Task: estimate the PBEsol result for Sc2PdCu2 [P4/mbm] (remark: doubtful: the cell is unstable against strain in DFT).
Answer: C11 -209.1 GPa, C12 468.2 GPa, C13 95.76 GPa, C33 115.9 GPa and C44 37.94 GPa

Q: What does r2SCAN+rVV10 give for the (10-11) surface of FeNi6 [R-3] (12.3 Å film)?
A: The surface energy is 2.98 J m-2.

Q: What does r2SCAN give for Ca₂LaFe₃O₉ [P3̄m1]?
A: The average DOS within approximately ±0.4 eV of the Fermi level is 0.230 states/eV per atom, the spin polarization ratio near the Fermi energy is -18.23 % and the maximum atom-resolved spin moment is 3.396 μ_B.

Task: estimate the HISS+SOC result for Ag₃Pd₂Sn [C2].
Answer: theoretical VBM–CBM gap 0.00 eV

Task: estimate the TASK result for the (11-20) surface of SrLaTeSe [R3m] (11.0 Å film).
Answer: work function 1.40 eV

Q: What does r2SCAN+D3(BJ) give for neutral V_Ti (site 2 of 3) in Rb₂Ti₆O₁₃ [C2/m] (42-atom cell, chemical potentials of the pure elements)?
A: The defect formation enthalpy ΔHf is 15.66 eV.

Task: estimate the WC result for Be3ZnTe4 [P-43m].
Answer: mean atomic volume 23.6 Å³/atom

Task: estimate the mTASK result for Ca₂AlTaO₆ [P2₁/c] (remark: doubtful).
Answer: hole effective mass (harmonic mean over directions) 3.257 m_0

Task: estimate the PBEsol result for neutral V_W in Co₂WSi₃ [P4̄m2] (24-atom cell, chemical potentials of the pure elements).
Answer: defect formation enthalpy ΔHf 2.26 eV

Q: What does HSE06 give for BaMnS₂O₈ [P321]?
A: The theoretical largest energy gap near the Fermi level is 6.327 eV, the theoretical E_LUMO − E_HOMO is 6.327 eV and the maximum atom-resolved spin moment is 4.479 μ_B.

Q: What does r2SCAN give for Sr₄Ga₂SiGeN₂ [Pm]?
A: The mean nearest-neighbour (NN) distance of germanium for a coordination number of 2 is 2.448 angstrom and the mean nearest-neighbour (NN) distance of silicon for a coordination number of 2 is 2.419 angstrom.

Q: What does r2SCAN give for the (112̄0) surface of NiCu₅ [P3̄m1] (7.5 Å slab)?
A: The surface energy is 1.98 J m-2.